compound, symmetry, functional, electronic DOS at the Fermi energy [per eV per atom]
NbRh4Ga5, "P4/mmm, tetragonal", DFT-r2SCAN, 0.30
LaMgZn2Al, I-4m2, DFT-r2SCAN, 0.48
Ta3NbAu, P-1, DFT-r2SCAN, 0.89
Zr3Mn2In3, "P-62m, hexagonal", DFT-r2SCAN, 0.46
BaMgGa2Si, "Imm2, orthorhombic", DFT-r2SCAN, 0.20
Ag2Zn4Al3, P3m1, DFT-r2SCAN, 0.28
Rb2Ce2ScS6, "C2/m, monoclinic", r2SCAN+rVV10, 0.93
Y10FeCd3, P63/mmc, DFT-r2SCAN, 0.79
SrCuZnGa, "R3m, rhombohedral", DFT-r2SCAN, 0.55
LaYRu2Si4, Pm, DFT-r2SCAN, 0.41
Nb4AuC2, "Cmcm, orthorhombic", DFT-r2SCAN, 0.41
La5Pt6, Cmmm, DFT-r2SCAN, 0.66
CaY2CuAu2In3, "Amm2, orthorhombic", DFT-r2SCAN, 0.45
eta-AuSn4, Ccce, DFT-r2SCAN, 0.43
FeRh4Al5, "P4/mmm, tetragonal", DFT-r2SCAN, 0.23
HfCu5Al7, "Imm2, orthorhombic", DFT-r2SCAN, 0.22